Simulation summary

Calculations on tungsten bronze barium sodium niobate in P4bm, No. 100 with DFT (r2SCAN) yield a principal EFG component V_zz at the Na site of 0.32 ×10²¹ V/m², an EFG asymmetry (Na) of 0.00, a Na quadrupolar coupling constant C_Q (absolute value) of 0.801 MHz, a highest nuclear quadrupole resonance frequency of sodium of 0.401 MHz, a principal EFG component V_zz at the Ba site of 8.85 ×10²¹ V/m² and an EFG asymmetry (Ba) of 0.62.
With r2SCAN+rVV10, we obtain for K2Tl2SnBr6 in C2/m a mean K Bader volume of 21.7 Å^3, a mean Tl Bader volume of 33.3 Å^3, a mean Sn Bader volume of 23.7 Å^3 and a mean Br Bader volume of 42.1 Å^3.